First-principles data

- Zn adatom on freestanding O-doped divacancy graphene with 4 O atoms substituted at the vacancy edge, relaxed adsorbed position, 70 atoms per periodic cell of the sheet: r2SCAN+rVV10 vacuum level on the atom's side minus Fermi level 4.06 eV